InAgTe2 (P-4m2), elements: metals | r2SCAN+rVV10 | energy of the cheapest swap of two unlike atoms: 0.66 eV
W2InLiO8 (C2/c) | r²SCAN | density: 7.41 g/cm³ | energy above competing phases: -37 meV/atom | cohesive energy: 5.82 eV/atom [expt.: density 7.42 g/cm³ (X-ray density, X-ray diffraction)]